Calculated properties

Crystal  Space group  System  Functional  Result
gadolinium niobate (GdNbO₄)  I4₁/a, #88  -1.2% equibiaxial strain in (001)  PBEsol+SOC  net magnetic moment 1.16 μB/atom
In₂AgSc  P4/mmm, #123  P4/mmm-ordered, unlike-pair fraction 67%  r²SCAN  density of states within about 0.4 eV of the Fermi level 0.515 states/eV per atom